Simulation summary

Zr3HfC4 (Cmmm, no. 65) / r²SCAN / electron-phonon coupling strength λ: 0.193 / average distance an electron travels between collisions at 300 K: 20.95 nm
SrBa3 (Pm-3m, no. 221) / GGA-PBEsol / electron-phonon coupling strength λ: 0.486 / average distance an electron travels between collisions at 300 K: 4.305 nm
CdPd (Pmma, no. 51), on the lattice of PdAg / GGA-PBEsol / electron-phonon coupling strength λ: 0.131 / average distance an electron travels between collisions at 300 K: 38.37 nm
W5Mo3 (Im-3m), on the lattice of Ta5Mo3 / GGA-PBEsol / electron-phonon coupling strength λ: 0.357 / average distance an electron travels between collisions at 300 K: 12.54 nm
SnTaTi2 (Fm-3m, no. 225) / r²SCAN / electron-phonon coupling strength λ: 0.421 / average distance an electron travels between collisions at 300 K: 3.515 nm
GaCu4Sc (Cmmm, no. 65), on the lattice of YCu4Ga / r²SCAN / electron-phonon coupling strength λ: 0.520 / average distance an electron travels between collisions at 300 K: 5.759 nm
VGe (P213) / GGA-PBEsol / electron-phonon coupling strength λ: 0.290 / average distance an electron travels between collisions at 300 K: 5.728 nm
VTi2GeSi5 (C2, no. 5) / r²SCAN / electron-phonon coupling strength λ: 0.252 / average distance an electron travels between collisions at 300 K: 12.99 nm